Computed values

r2SCAN+rVV10 gives an In_3 cluster adsorbed on the α-cristobalite SiO₂(101) surface at a coverage of 4.9 single silanols/nm² (unreacted with the surface) (remark: this method missed its lab check; may include a change of the surface itself) an energy of the heaped or upright form less the flat-lying form of 0.07 eV. DFT (r2SCAN) gives cleavage through a sheet of N on Si sites in the (111) plane of Si [Fd-3m] (1.95 N per nm² or 1 per 4 primitive cells of the plane, neutral cell, cut between atomic planes 2.36 Å apart) (remark: on a k-mesh that may miss the band edges) a calculated band gap (at a rigid opening of 0.25 Å) of 0.00 eV, a calculated band gap (at a rigid opening of 0.45 Å) of 0.00 eV, a calculated band gap (at a rigid opening of 0.49 Å) of 0.00 eV, a calculated band gap (at a rigid opening of 0.65 Å) of 0.00 eV, a calculated band gap (at a rigid opening of 0.9 Å) of 0.00 eV and a calculated band gap (at a rigid opening of 1.4 Å) of 0.15 eV.